Simulation summary

Task: estimate the r2SCAN meta-GGA result for the (110) face of SrLa₄Se₅ (I4/mmm) (film 6.0 angstroms in thickness).
Answer: density of states within about 0.2 eV of the Fermi level 0.480 states/eV per atom

Q: What does vdW-DF-cx give for the (001) face of δ-PtBi₂ (film 10.4 angstroms in thickness) (remark: doubtful)?
A: The density of states within about 0.2 eV of the Fermi level is 0.505 states/eV per atom.

Q: What does HSE06 hybrid DFT give for the (100) face of TaCo₂Ni (I4̄m2) (film 7.2 angstroms in thickness)?
A: The density of states within about 0.2 eV of the Fermi level is 0.389 states/eV per atom, the spin polarisation near the Fermi level is 3.07 % and the largest spin moment on one atom is 1.944 μB.

Q: What does HISS+SOC give for the (100) face of LaNiGa₃ (I4̄m2) (film 8.4 angstroms in thickness)?
A: The density of states within about 0.2 eV of the Fermi level is 0.286 states/eV per atom.

Q: What does vdW-DF3-opt2 give for Ca₃Ir₂Ge₄ (C2/m)?
A: The density of states within about 0.2 eV of the Fermi level is 0.428 states/eV per atom.

Task: estimate the DFT-LDA result for a (001) slab of AlSn₄ (roughly 13 Å in thickness, outermost Sn sites occupied by Pb).
Answer: density of states within about 0.2 eV of the Fermi level 0.453 states/eV per atom

Q: What does r2SCAN meta-GGA give for a (100) slab of Ca₂Ir₂In (slab thickness of about 10 Å, indexed in the ordered cell, Ca atoms nearest the surface replaced with Y)?
A: The density of states within about 0.2 eV of the Fermi level is 0.479 states/eV per atom.

Task: estimate the r2SCAN meta-GGA result for ThCr2Si2-type TbIr₂Si₂.
Answer: density of states within about 0.2 eV of the Fermi level 0.389 states/eV per atom, spin polarisation near the Fermi level -21.79 % and largest spin moment on one atom 5.871 μB
Experimentally, it has an ordered moment of 8.1 μB (I, for Tb).

Q: What does GGA-PBEsol give for a (110) slab of LaAu₂ (roughly 8 Å in thickness, outermost Au sites occupied by Pt)?
A: The density of states within about 0.2 eV of the Fermi level is 0.555 states/eV per atom.

Task: estimate the r2SCAN+SOC result for RuPt5Pd4 (P4/mmm).
Answer: density of states within about 0.2 eV of the Fermi level 1.409 states/eV per atom

Task: estimate the optB88-vdW result for the (101) face of Ca₄AuZn (P4/mmm) (film 10.5 angstroms in thickness).
Answer: density of states within about 0.2 eV of the Fermi level 0.983 states/eV per atom

Task: estimate the AM05 result for a (100) slab of Ba₂Ag (roughly 12 Å in thickness, outermost Ag sites occupied by Cd).
Answer: density of states within about 0.2 eV of the Fermi level 0.989 states/eV per atom